Simulation summary

compound & space group & functional & result \\
\hline
ZrNi2Ga3 & P6/mmm & r²SCAN & Zr 4d PDOS per atom integrated over occupied states 2.9; centre of gravity of the occupied Zr 4d states with respect to the Fermi energy -2.32 eV; Ni 3d PDOS per atom integrated over occupied states 8.9; centre of gravity of the occupied Ni 3d states with respect to the Fermi energy -2.25 eV; Ga 4s PDOS per atom integrated over occupied states 1.0; centre of gravity of the occupied Ga 4s states with respect to the Fermi energy -7.79 eV \\
KAs4O6Cl & P6/mmm & r2SCAN+rVV10 & K 3p PDOS per atom integrated over occupied states 6.0; occupied K 3p band centre relative to the VBM -11.72 eV; As 4s PDOS per atom integrated over occupied states 1.4; occupied As 4s band centre relative to the VBM -7.09 eV; As 4p PDOS per atom integrated over occupied states 1.7; occupied As 4p band centre relative to the VBM -4.17 eV \\